First-principles data

LiRa3Zr5Ta3O21 (Cmc21, #36) | DFT (r2SCAN) | bulk modulus: 143 GPa
AcAlO3 (Pm-3m) | a photodiode's simulation (drift-diffusion, with HSE06's gap and AMSET on r2SCAN's bands) (remark: for evenly absorbed light, since the calculation absorbs none) | photodiode bandwidth: 5.56 GHz | saturation current density: 3420.4 A/cm²